{"compound": "bare TiN(100) versus amorphous Si3N4 with 4.3 NH2 and 4.3 NH per nm²", "system": "initial uptake of tricarbonyl(2,3-dimethylbutadiene)ruthenium after the inhibitor ethanol (100 Pa; a layer with a one-molecule gap in each cell wherever it stays), precursor at 10 Pa", "method": "transition-state theory on optB88-vdW//r²SCAN+rVV10 (no better than guessing on published processes)", "remark": "r2SCAN+rVV10 missed its lab check on sticking probabilities; first steps on ideal surfaces, not a film's selectivity; one patch of a glass that a learned potential made; the limits are for a further step that takes 1 s or no time; the slab has a lower form; this approach missed its lab check on selectivity; uptake on Si3N4 is rough; uptake on TiN(100) may be too low", "lower limit of log10 of the uptake rate on TiN(100) over that on Si3N4 (150 °C)": -8.5, "lower limit of log10 of the uptake rate on TiN(100) over that on Si3N4 (250 °C)": -10.0, "lower limit of log10 of the uptake rate on TiN(100) over that on Si3N4 (350 °C)": -10.9, "upper limit of log10 of the uptake rate on TiN(100) over that on Si3N4 (150 °C)": -6.8, "upper limit of log10 of the uptake rate on TiN(100) over that on Si3N4 (250 °C)": -6.0, "upper limit of log10 of the uptake rate on TiN(100) over that on Si3N4 (350 °C)": -5.4}